First-principles data

monoclinic PtRhCu2 (C2/m, monoclinic) by SevenNet-0 (machine-learned potential) => heat of formation -0.1 eV atom⁻¹